Simulation summary

## isolated Pd⁰–W⁰ atom pair, pair energy minus the sum of the isolated-atom energies, lowest state found
scalar-relativistic Hartree-Fock results
remark: not checked against measurements; lacks spin-orbit coupling, which matters here
interaction energy (1.1 Å apart): 147.1 eV
interaction energy (1.2 Å apart): 91.69 eV
interaction energy (1.3 Å apart): 57.92 eV
interaction energy (1.4 Å apart): 36.87 eV
interaction energy (1.5 Å apart): 23.85 eV
interaction energy (1.6 Å apart): 15.59 eV